Computed values

With r2SCAN, we obtain for Ta3Nb2VAs3P3 (C2, #5) a formation energy of -0.81 eV/atom.
Calculations on PdTl2Cl6(110) (Fm-3m, #225) (13.7-Å-thick slab) with HSE03 (remark: doubtful: it includes the strain energy of another functional's geometry) yield a surface energy of 0.07 J/m2.